DFT results

tin fluoride SnF$_{3}$ [R-3] by r²SCAN => volumetric mass density 4.30 g/cc, energy above the lowest-energy combination of other phases 29 meV per atom, E$_{coh}$ per atom 4.05 eV atom⁻¹
Ba2AgScO4 [P4/mmm] by r²SCAN => volumetric mass density 5.71 g/cc, energy above the lowest-energy combination of other phases -12 meV per atom, E$_{coh}$ per atom 5.49 eV atom⁻¹
holmium gold oxide HoAuO$_{2}$ [P6$_{3}$/mmc] by r²SCAN => volumetric mass density 10.10 g/cc
Ti2CoAl3 [Pmm2] by r²SCAN => volumetric mass density 4.46 g/cc, energy above the lowest-energy combination of other phases 33 meV per atom, E$_{coh}$ per atom 4.62 eV atom⁻¹, Fermi-level density of states 0.46 per eV per atom
SnWO4 [P213] by r²SCAN => volumetric mass density 6.10 g/cc, E$_{coh}$ per atom 5.76 eV atom⁻¹
Na$_{2}$GeO$_{3}$ [P3$_{1}$] by GGA-PBEsol => volumetric mass density 3.27 g/cc, energy above the lowest-energy combination of other phases 58 meV per atom; vs experiment: Na2GeO3 (phase not stated): density = 3.31 g/cm³ (monoclinic)
LiBaMgGaSiN4 [I-4] by r²SCAN => volumetric mass density 4.73 g/cc, energy above the lowest-energy combination of other phases 30 meV per atom, E$_{coh}$ per atom 4.55 eV atom⁻¹
Li-Tb-Mg compound LiTb$_{6}$Mg$_{22}$ [R3m] by r²SCAN => volumetric mass density 3.47 g/cc, energy above the lowest-energy combination of other phases 29 meV per atom, Fermi-level density of states 0.63 per eV per atom
TiGeO$_{4}$ [Cmmm] by r²SCAN => volumetric mass density 5.13 g/cc, energy above the lowest-energy combination of other phases 14 meV per atom
lutetium cobalt phosphide LuCo$_{2}$P$_{2}$ [I4/mmm] by r²SCAN => volumetric mass density 8.89 g/cc, energy above the lowest-energy combination of other phases 7 meV per atom, E$_{coh}$ per atom 5.09 eV atom⁻¹, Fermi-level density of states 0.29 per eV per atom
Ag4AuRu3(SO4)8 [P-1] by r²SCAN => volumetric mass density 4.53 g/cc, energy above the lowest-energy combination of other phases 20 meV per atom, E$_{coh}$ per atom 4.19 eV atom⁻¹
yttrium gallium telluride Y$_{4}$GaTe$_{3}$ [P4$_{1}$22] by r²SCAN => volumetric mass density 5.80 g/cc, energy above the lowest-energy combination of other phases -5 meV per atom, E$_{coh}$ per atom 4.68 eV atom⁻¹, Fermi-level density of states 0.31 per eV per atom
LaCu3 [Cmcm] by r²SCAN => volumetric mass density 7.78 g/cc, energy above the lowest-energy combination of other phases 56 meV per atom, E$_{coh}$ per atom 4.01 eV atom⁻¹, Fermi-level density of states 0.70 per eV per atom
K$_{2}$Hf$_{6}$N$_{3}$S$_{6}$ [P-31m] by r²SCAN => volumetric mass density 7.24 g/cc, energy above the lowest-energy combination of other phases 52 meV per atom, E$_{coh}$ per atom 6.02 eV atom⁻¹, Fermi-level density of states 0.17 per eV per atom
beta-Mn-type Mo$_{3}$Al$_{2}$C by r²SCAN => volumetric mass density 7.30 g/cc, energy above the lowest-energy combination of other phases 61 meV per atom, E$_{coh}$ per atom 5.48 eV atom⁻¹, Fermi-level density of states 0.61 per eV per atom
RaBaCuScO$_{3}$Te [P4mm] by r2SCAN+rVV10 => volumetric mass density 5.96 g/cc, energy above the lowest-energy combination of other phases 191 meV per atom, E$_{coh}$ per atom 5.35 eV atom⁻¹
Pd-Zn compound Pd$_{3}$Zn$_{10}$ [I-42m] by r²SCAN => volumetric mass density 8.74 g/cc, energy above the lowest-energy combination of other phases 27 meV per atom, E$_{coh}$ per atom 2.41 eV atom⁻¹, Fermi-level density of states 0.25 per eV per atom
vaterite CaCO$_{3}$ [C2/c] by r²SCAN => volumetric mass density 2.66 g/cc, energy above the lowest-energy combination of other phases 7 meV per atom, E$_{coh}$ per atom 6.07 eV atom⁻¹; vs experiment: CaCO3 (R-3c): cohesive energy = 2850 kJ/mol (standard enthalpy of atomization); CaCO3 (hexagonal): density = 2.71 g/cm³ (single crystal)
Na$_{2}$Ca$_{2}$MgCo$_{2}$Si$_{2}$ [I4mm] by r2SCAN+rVV10 => volumetric mass density 2.63 g/cc, energy above the lowest-energy combination of other phases 47 meV per atom, E$_{coh}$ per atom 3.42 eV atom⁻¹, Fermi-level density of states 0.54 per eV per atom
titanium vanadium oxide Ti$_{4}$V$_{2}$O$_{13}$ [C2/m] by r2SCAN+rVV10 => volumetric mass density 3.64 g/cc, energy above the lowest-energy combination of other phases 40 meV per atom, E$_{coh}$ per atom 6.52 eV atom⁻¹
CsBa$_{11}$Th$_{4}$Au$_{24}$Zn$_{8}$ [Cmmm] by r²SCAN => volumetric mass density 9.99 g/cc, energy above the lowest-energy combination of other phases 25 meV per atom, E$_{coh}$ per atom 3.60 eV atom⁻¹, Fermi-level density of states 0.58 per eV per atom
sodium calcium antimonide NaCaSb [F-43m] by r²SCAN => volumetric mass density 3.08 g/cc, energy above the lowest-energy combination of other phases 6 meV per atom, E$_{coh}$ per atom 2.86 eV atom⁻¹
wurtzite CdO [P63mc] by r²SCAN => volumetric mass density 6.56 g/cc, E$_{coh}$ per atom 3.13 eV atom⁻¹; vs experiment: CdO (monteponite, Fm-3m): density = 8.2386 g/cm³ (X-ray); CdO (rocksalt, Fm-3m): cohesive energy = 3.2 eV per atom
Zn$_{3}$In$_{3}$Al$_{4}$SnSbN$_{12}$ [P1] by r²SCAN => volumetric mass density 5.77 g/cc, energy above the lowest-energy combination of other phases 47 meV per atom, E$_{coh}$ per atom 4.27 eV atom⁻¹
barium vanadium oxide Ba$_{5}$V$_{3}$O$_{13}$ [P-3] by r2SCAN+U => volumetric mass density 4.73 g/cc
lithium aluminum telluride LiAlTe$_{2}$ [Pna2$_{1}$] by r2SCAN+rVV10 => volumetric mass density 4.03 g/cc, E$_{coh}$ per atom 3.42 eV atom⁻¹
Y-Rh-Sn compound Y$_{4}$RhSn$_{4}$ [C2/m] by r²SCAN => volumetric mass density 6.73 g/cc, energy above the lowest-energy combination of other phases 9 meV per atom, E$_{coh}$ per atom 4.76 eV atom⁻¹, Fermi-level density of states 0.49 per eV per atom
yttrium zinc phosphide YZn$_{3}$P$_{3}$ [P6$_{3}$/mmc] by r²SCAN => volumetric mass density 4.63 g/cc, energy above the lowest-energy combination of other phases -17 meV per atom, E$_{coh}$ per atom 3.42 eV atom⁻¹
Sm$_{2}$Mg$_{2}$NiCuBi$_{4}$ [Pmm2] by HSE06+D3 => volumetric mass density 8.98 g/cc, energy above the lowest-energy combination of other phases 46 meV per atom
Ba$_{5}$PS$_{3}$ [P2/m] by r2SCAN+rVV10 => volumetric mass density 3.99 g/cc, energy above the lowest-energy combination of other phases 40 meV per atom, E$_{coh}$ per atom 4.61 eV atom⁻¹
YF3 [P-3c1] by r²SCAN => volumetric mass density 5.28 g/cc, energy above the lowest-energy combination of other phases 27 meV per atom, E$_{coh}$ per atom 6.15 eV atom⁻¹; vs experiment: YF3 (Pnma): density = 5.069 g/cm³, cohesive energy = 6.14 eV per atom (heats of formation)
W-Os-Ir compound WOs$_{2}$Ir [P2/m] by r²SCAN => volumetric mass density 21.74 g/cc, energy above the lowest-energy combination of other phases 85 meV per atom, E$_{coh}$ per atom 7.97 eV atom⁻¹, Fermi-level density of states 0.48 per eV per atom